According to r²SCAN+rVV10, CuIn2VSe4 (C2) has a density of 5.45 g/cm³, an E_hull (compound itself excluded from the hull) of 194 meV per atom and an E_coh of 3.66 eV per atom.
According to r2SCAN, ZrSnO3 (P2_1/c) has a density of 5.37 g/cm³, an E_hull (compound itself excluded from the hull) of 62 meV per atom and an E_coh of 6.24 eV per atom.
At the r2SCAN level, Ni4VW3O16 (P1) shows a mean atomic volume of 10.2 Å³/atom.
At the r²SCAN, against HSE06's band edges level, a substitutional Cs impurity at the Ba site (Cs_Ba) in BaO (F-43m) shows an acceptor transition level of the dopant relative to the valence-band maximum of 0.90 eV and an energy separation between the deepest defect level and the nearest band edge of 0.90 eV.
At the r²SCAN+rVV10 level, HgCdTeS (R3m) shows a formation enthalpy of -0.39 eV per atom.
According to r²SCAN, of the electrons alone, at long wavelengths, BaPa2O6 (P-31m) has a birefringence Δn of 0.310 and an optical refractive index of 1.928.
According to RPBE, CuTe (P3m1) (remark: on (0001)) has an E_pzc from RPBE of 0.45 V and a double-layer capacitance (RPBE) of 13.2 μF/cm².
At the a learned potential, on slabs that it relaxed and DFT didn't level, Sc2Zr6Ga3C4Cl (P-6m2) shows an average surface energy of the equilibrium crystal shape from slabs relaxed with a machine-learned potential rather than DFT of 1.33 J/m2, a fractional contribution of the dominant facet family to the Wulff surface area, using MLFF-relaxed rather than DFT-relaxed slabs of 55 %, an equilibrium morphology flatness from MLFF-optimised slabs without DFT re-optimisation of 2.25, an elongation of the equilibrium crystal shape from slabs relaxed with a machine-learned potential rather than DFT of 1 and a Wulff shape sphericity (MLIP-relaxed slabs, no DFT relaxation) of 0.78.
According to r²SCAN+rVV10, Ni2Zn3Sn (Fd-3m) has a mean atomic volume of 14.3 Å³/atom.
According to r2SCAN, the VNi5 (201) surface (P2/m) has an E_vac − E_F of 4.92 eV.
At the HSE06 level, GeMoO5 (P4/n) shows a theoretical energy band gap of 4.05 eV.
At the r²SCAN+rVV10 level, Sc2W7 (I4/mmm) shows a density of 14.62 g/cm³, an E_coh of 7.39 eV per atom and a density of states at the Fermi level of 0.38 per eV per atom.
According to r2SCAN, ScMnCo (Cmcm) has a mean energy for a set of vacant lattice sites of 2.28 eV.
According to r2SCAN, Ag2BeSiO4 (Pca2_1) has a mean atomic volume of 11.1 Å³/atom.
According to r²SCAN+rVV10, Sr3As4Te4 (Pmn2_1) has a B_0 of 31 GPa.
At the r2SCAN level, a neutral missing O atom (v_O) in Y3AgO6 (P-1) (O-rich) shows an E_f of 2.18 eV.